Simulation summary

Crystal; Symmetry; System; Theory; Result
TiNi4P2; P42/mnm; (001) surface, 8.8 Å film; HISS; density of states within about 0.2 eV of the Fermi energy 0.462 states/eV per atom
MgCu2In; -; (110)-cut slab, thickness ~11 Å, Ag replacing the outermost Cu atoms; DFT-r2SCAN; density of states within about 0.2 eV of the Fermi energy 0.280 states/eV per atom
MnRuCoSi; No. 216; -; TM; "density of states within about 0.2 eV of the Fermi energy 0.471 states/eV per atom; average Fermi velocity 1.679 10⁵ m/s; spin polarization near the Fermi level 98.19 %; maximum atom-resolved spin moment 2.885 μ_B"
Sc4Rh2AuCu; No. 166; (10-10)-oriented surface, d_slab = 4.0 Å; SOGGA; density of states within about 0.2 eV of the Fermi energy 0.823 states/eV per atom
MgMnZn6; No. 38; -; AM05; "density of states within about 0.2 eV of the Fermi energy 0.362 states/eV per atom; spin polarization near the Fermi level -26.07 %; maximum atom-resolved spin moment 2.898 μ_B"
Hf2TiMoN2; No. 38; (010)-oriented surface, d_slab = 7.5 Å; r2SCAN+D3(BJ)-ATM+SOC; density of states within about 0.2 eV of the Fermi energy 0.656 states/eV per atom
YGeS; P4/nmm; -; DFT-PBEsol; density of states within about 0.2 eV of the Fermi energy 0.335 states/eV per atom
Si2C; No. 141; (110)-oriented surface, d_slab = 6.9 Å; HSE03; density of states within about 0.2 eV of the Fermi energy 0.139 states/eV per atom
LaAu2ZnGa2; No. 164; (11-20)-oriented surface, d_slab = 4.4 Å; r2SCAN+D3(BJ)-ATM; density of states within about 0.2 eV of the Fermi energy 0.617 states/eV per atom
Hf4SnC2Se; P-6m2; -; DFT-HSE06; density of states within about 0.2 eV of the Fermi energy 0.278 states/eV per atom
HfTi2Si2; No. 127; -; DFT (LDA); density of states within about 0.2 eV of the Fermi energy 0.788 states/eV per atom
Mn2Ga5; No. 127; (100)-oriented surface, d_slab = 13.0 Å; DFT-PBEsol; "density of states within about 0.2 eV of the Fermi energy 0.444 states/eV per atom; spin polarization near the Fermi level -14.29 %; maximum atom-resolved spin moment 2.682 μ_B"